With derived from the RPA on formation and cohesion (on r2SCAN's orbitals), we obtain for titanium diphosphide (Pnma) a compound formation energy per phosphorus atom in the random phase approximation of -1.24 eV.

With derived from the RPA on formation and cohesion (on r2SCAN's orbitals), we obtain for cobalt triphosphide (Im3̄) a compound formation energy per phosphorus atom in the random phase approximation of -0.64 eV.